DFT results

At the r2SCAN meta-GGA level, SrCoSn2 (Cmcm) shows a Sr 4d projected DOS at the Fermi level (states/eV per Sr atom) of 0.28, a Co 3d projected DOS at the Fermi level (states/eV per Co atom) of 0.62, a Sn 5s projected DOS at the Fermi level (states/eV per Sn atom) of 0.021 and a Sn 5p projected DOS at the Fermi level (states/eV per Sn atom) of 0.30. At the r²SCAN+U+rVV10 level, V2WBr12 (C2/m) shows a principal EFG component Vzz at the V site of -8.25 ×10²¹ V/m², an asymmetry parameter η of the V EFG tensor of 0.02, a modulus of the vanadium nuclear quadrupole coupling e²Qq/h of 10.4 MHz, a highest V NQR frequency of 2.22 MHz, a principal EFG component Vzz at the W site of 0.52 ×10²¹ V/m² and an asymmetry parameter η of the W EFG tensor of 0.11. According to r2SCAN meta-GGA, Ca3Ni4Ga7 (C2/m) has an unscreened plasma frequency of 3.75 eV, an rms Fermi velocity ⟨v_F²⟩^(1/2) of 4.56 ×10⁵ m/s, a resistivity–mean free path product (ρλ) of 17.0 ×10⁻¹⁶ Ω m², a smallest principal plasma frequency of 2.86 eV, a Drude plasma energy (maximum over directions) of 4.79 eV and a ρλ product along the best axis of 10.9 ×10⁻¹⁶ Ω m². According to r²SCAN+rVV10, CsTl(SeH)2 (I4/m) has a me* (∥ ab) of 0.30 m_0 and an electron effective mass me* along the c direction of 0.29 m_0. At the r2SCAN meta-GGA level, Pr3GdAl4O12 (R32) shows a density-of-states mass of conduction electrons of 39 m_0, a Nc at 300 K of 6.1e+21 per cm³, an energy of the next same-spin conduction band above the lowest conduction band of 0.00 eV, an energy separation to the opposite-spin conduction band minimum of 0.42 eV, a hole effective mass of 2.0 m_0 and a density of states effective mass of holes of 5.4 m_0. According to HSE06 hybrid DFT, Nb3SeI3Br3Cl (P3m1) has a calculated smallest direct band-gap energy Eg,dir of 1.49 eV, a calculated electronic band gap Eg with SOC included of 1.36 eV and a calculated Eg^dir (with SOC) of 1.36 eV. According to r²SCAN+rVV10, Ba2SiSe4 (P21/c) has a hole effective mass along a of 0.82 m_0, an effective mass of holes in the b direction of 0.99 m_0 and a mh* (⊥ ab plane) of 27 m_0. According to r2SCAN meta-GGA, Y3Pt3In2Sn (Amm2) has an imaginary dielectric function ε2 (interband only) at 3 eV of 14 and an imaginary dielectric function ε2 (interband only) at 5 eV of 8.1. According to r2SCAN meta-GGA, Ta4Rh5In (P4/mmm) has a C_abs/V of a small sphere in water (400–700 nm) of 12 μm²/μm³ and a C_abs/V of a small sphere in water (700–1350 nm) of 5.6 μm²/μm³. According to r2SCAN meta-GGA, Ru2RhGa3 (Cmmm) has a 44 component of the elastic stiffness tensor in Voigt notation of 111 GPa, a 55 component of the elastic stiffness tensor in Voigt notation of 112 GPa and a 66 component of the elastic stiffness tensor in Voigt notation of 96.9 GPa. According to r2SCAN meta-GGA, MnInHfS3 (Cmcm) has a 44 component of the elastic stiffness tensor in Voigt notation of 24.0 GPa, a 55 component of the elastic stiffness tensor in Voigt notation of 34.3 GPa and a 66 component of the elastic stiffness tensor in Voigt notation of 8.3 GPa. At the r²SCAN+U level, TlMnNpCl6 (P-31c) shows a number of 5f electrons per neptunium atom in filled states of 4.2, a centre of gravity of the occupied Np 5f states with respect to the top of the valence band of -0.19 eV, a number of 3p electrons per chlorine atom in filled states of 5.5 and a centre of gravity of the occupied Cl 3p states with respect to the top of the valence band of -3.09 eV. According to r²SCAN+U+rVV10, NiS2O6 (R3) has a bulk/shear modulus ratio of 1.52, a longitudinal elastic wave velocity (vl) of 4.04 km s⁻¹, a transverse acoustic velocity of 2.39 km s⁻¹, an average sound velocity of 2.65 km s⁻¹, a characteristic Debye temperature Θ of 339 K and a minimum lattice thermal conductivity κ_min of 0.91 W/m·K. According to r2SCAN meta-GGA, V4Cr (R-3m) has an unscreened plasma frequency of 5.37 eV, an rms Fermi velocity ⟨v_F²⟩^(1/2) of 3.52 ×10⁵ m/s, a resistivity–mean free path product (ρλ) of 6.85 ×10⁻¹⁶ Ω m², a smallest principal plasma frequency of 5.05 eV, a Drude plasma energy (maximum over directions) of 5.53 eV and a ρλ product along the best axis of 6.50 ×10⁻¹⁶ Ω m². According to r2SCAN meta-GGA, LiCoTiSe3 (P21/m) has a formation energy of -1.03 eV atom⁻¹. According to HSE06 hybrid DFT, Ca6Te5 (C2/m) has a calculated smallest direct band-gap energy Eg,dir of 0.89 eV, a calculated electronic band gap Eg with SOC included of 0.75 eV and a calculated Eg^dir (with SOC) of 0.88 eV.